{"formula": "SiO2/4H-SiC(11-20)", "case": "Si atom (bonded to 3 O at 1.61 to 1.63 Å and 1 Si at 2.49 Å; 1.4 Å from the defect's centre; 4.6 Å into the amorphous SiO2 from the interface) at an O vacancy (charge 0; 3.9 Å into the amorphous SiO2 from the interface) in a stack", "xc": "HSE06 ΔSCF", "remark": "atoms' shifts narrowly missed their lab check; one small model of the interface; the frozen core made Si's shifts 12% too large in test molecules", "core-level Si 2p binding-energy shift (relative to the same atom without the defect) [eV]": -0.53}
{"formula": "nitrided SiO2 on Si(001)", "case": "Si atom (bonded to 1 O at 1.64 Å, 1 N at 1.74 Å and 2 Si at 2.34 to 2.36 Å; bonded to the added O; 1.2 Å into the Si from the interface) at a regular Si-Si bond with added O (charge 0; 1.1 Å into the Si from the interface) in a stack", "xc": "HSE06 ΔSCF", "remark": "atoms' shifts narrowly missed their lab check; one small model of the interface; the frozen core made Si's shifts 12% too large in test molecules", "core-level Si 2p binding-energy shift (relative to the same atom without the defect) [eV]": 0.61}
{"formula": "4H-SiC", "case": "pair made of a Si antisite on the C site and a Si antisite on the C site (SiC–SiC), 4H polytype, charge 0, on the C site with 4 Si at 1.89 Å and the C site with 4 Si at 1.88 to 1.90 Å, atom: Si with 4 Si at 2.14 to 2.16 Å, part of the defect", "xc": "PBEsol ΔSCF on r²SCAN geometries", "remark": "such values missed their lab check; the frozen core may make Si's shifts 10 to 20% too large", "core-level Si 2p binding-energy shift (relative to the mean over Si's sites in the perfect crystal) [eV]": -2.75}
{"formula": "HfO2/SiO2 dielectric stack on the (001) surface of Si0.75Ge0.25 constrained in plane to the Si lattice constant", "case": "Si atom (bonded to 1 O at 1.64 Å, 1 P at 2.33 Å and 2 Si at 2.33 to 2.35 Å; bonded to the added P; 0.7 Å into the Si0.75Ge0.25 from the Si0.75Ge0.25/SiO2 interface at the channel's lower face) at a Si dangling bond (backed by two Ge and one Si) with P in place of the Si (charge 0; 0.5 Å into the Si0.75Ge0.25 from the Si0.75Ge0.25/SiO2 interface at the channel's lower face) in a stack", "xc": "HSE06 ΔSCF", "remark": "atoms' shifts narrowly missed their lab check; one small model of the interface; the alloy is an ordered stand-in; the frozen core made Si's shifts 12% too large in test molecules", "core-level Si 2p binding-energy shift (relative to the same atom without the defect) [eV]": 0.17}